HfTaV2C4 [C2/m, no. 12], +4.5% uniaxial strain along [100]
functional: r2SCAN
remark: doubtful: the average over energy may be far from the value at the Fermi level itself, and can even change the other way
density of electronic states g(E) within roughly 0.2 eV on either side of the Fermi level: 0.394 states/eV per atom

Ti3MoAl2 [P4/mmm, no. 123], at 6 GPa
functional: PBEsol
density of electronic states g(E) within roughly 0.2 eV on either side of the Fermi level: 0.640 states/eV per atom

PtPdTe3Se [P3m1, no. 156]
functional: r2SCAN
density of electronic states g(E) within roughly 0.2 eV on either side of the Fermi level: 0.443 states/eV per atom
isotropic shear modulus μ (Hill approximation): 25.09 GPa
Young's modulus (Voigt–Reuss–Hill average): 64.23 GPa
second-order elastic constant C11: 138.7 GPa
second-order elastic constant C12: 48.70 GPa
second-order elastic constant C13: 28.40 GPa

MoTiTe4 [P2/m, no. 10], on the lattice of HfTiTe4
functional: rev-vdW-DF2
density of electronic states g(E) within roughly 0.2 eV on either side of the Fermi level: 0.833 states/eV per atom
spin polarization near the Fermi level: -3.93 %
largest on-site spin moment: 0.395 μB